Computed values

formula; system; theory; remark; result
bare Ru(0001) surface; "reaction Ru(EtCp)2 → C14H17Ru* + H* (by C-H scission; Ru(EtCp)2 = bis(ethylcyclopentadienyl)ruthenium) at a full inhibitor layer of (diethylamino)trimethylsilane (bound by SiMe3(NEt2) → SiC7H18N* + ½ H2; 1.9 per nm²), in-plane cell area 1.57 nm²"; r²SCAN+rVV10; the inhibitors move aside, over an unknown barrier; "QTAIM charge of the reacting Ru atom at the transition state 0.07 e; QTAIM charge of the reacting C atom at the transition state -0.17 e; QTAIM charge of the reacting H atom at the transition state -0.04 e"
amorphous RuO₂ film on Ru(0001) bearing 3.8 OH/nm² (model of the native oxide on Ru); reaction MoO2Br2 → MoO2Br* + Br*, in-plane cell area 1.57 nm²; r²SCAN+rVV10; "one patch of a glass that a learned potential made; the saddle may be that of another motion"; "QTAIM charge of the reacting Ru atom at the transition state 1.19 e; QTAIM charge of the reacting O atom at the transition state -0.85 e; QTAIM charge of the reacting Mo atom at the transition state 2.47 e; QTAIM charge of the reacting Br atom at the transition state -0.38 e"